## amorphous SiO2 with 4.1 OH per nm², reaction O-[C5H13O2Si]* + Hf(OtBu)4 → O-Hf(OtBu)3* + [C5H13O2Si]OtBu (Hf(OtBu)4 = tetrakis(tert-butoxo)hafnium) at a full inhibitor layer of trimethoxy(propyl)silane (bound by Si(nPr)(OMe)3 + H* → SiC5H13O2* + CH4O; 2.8 per nm²), less one molecule per cell,, 1.45 nm² cell, gas at 10 Pa
transition-state theory on rev-vdW-DF2//r²SCAN+rVV10 results
remark: not checked against measurements; an unconfirmed saddle; crowded by its periodic images; one patch of a glass that a learned potential made; the separated products may be too high; the slab has a lower form; with estimated vibrations
log10 of the net rate per site in s⁻¹ at 150 °C, ignoring competing reactions: -30.8
log10 of the net rate per site in s⁻¹ at 250 °C, ignoring competing reactions: -26.6
log10 of the net rate per site in s⁻¹ at 350 °C, ignoring competing reactions: -23.8

## an isolated pair of neutral Nb and Tl atoms, lowest electronic state found, spin-unrestricted
scalar-relativistic r²SCAN results
twice the total spin projection (2S_z) at 0.4 Å: 2
twice the total spin projection (2S_z) at 0.6 Å: 2
twice the total spin projection (2S_z) at 0.7 Å: 2
twice the total spin projection (2S_z) at 0.8 Å: 2
twice the total spin projection (2S_z) at 0.9 Å: 2
twice the total spin projection (2S_z) at 1 Å: 2

## Cu (100), bare, tetrakis(ethylmethylamido)hafnium adsorbed, simulation cell cross-section 1.01 nm²
transition-state theory on rev-vdW-DF2//r²SCAN+rVV10 results
remark: this method missed its lab check on desorption; crowded by its periodic images
Arrhenius desorption activation energy of the intact molecule at 250 °C: 1.50 eV
log10[k_des,mol (s⁻¹)] at 150 °C: 4.9
log10[k_des,mol (s⁻¹)] at 250 °C: 8.3
log10[k_des,mol (s⁻¹)] at 350 °C: 10.6
log10[k_des,mol (s⁻¹)] at 450 °C: 12.2

## Co (0001), bare, reaction CoCp2 → Co(C5H5)* + C5H5* (CoCp2 = bis(cyclopentadienyl)cobalt), cell footprint 0.84 nm², gas pressure set to 10 Pa
transition-state theory on rev-vdW-DF2//r²SCAN+rVV10 results
remark: this method missed its lab check on sticking probabilities; from a constrained structure, not a true saddle; with estimated vibrations
lg(k_rev/s⁻¹), T = 250 °C: -6.5
log10 of the reaction probability at 250 °C: 0.0